Calculated properties

m-HfO2, N_O–Sc_Hf complex, charge +1, spin 1/2, on the O site with 3 Hf at a mean 2.08 Å, about C1 symmetry, nucleus: Hf with 7 O at 2.03 to 2.25 Å, 3.09 Å from the atom with the most spin by HSE06 hybrid DFT => integrated spin magnetization in the atom's Voronoi volume 0.010 electrons, l = 0 projected spin population in the atom's PAW sphere 0.001 electrons, net p-electron spin within the atom's projector augmented-wave sphere 0.001 electrons, atomic d spin population ρ_d (PAW sphere) 0.008 electrons
4H-SiC, Al_Si–Ge_Si complex, 4H polytype, charge 0, spin 1/2, on the hexagonal site of Si and the hexagonal site of Si, about C1 symmetry, nucleus: Si with 4 C at 1.88 to 1.89 Å, 7.88 Å from the atom with the most spin by r2SCAN on HSE06 geometries (remark: probably depends on the cell's size) => integrated spin magnetization in the atom's Voronoi volume 0.005 electrons